Computed values

Calculations on In2Ba3O6 (I4/mmm) with r2SCAN with spin–orbit coupling yield an intrinsic conductivity per unit relaxation time (σ/τ) at T = 900 K of 0.0017 ×10¹⁸ per Ω m s.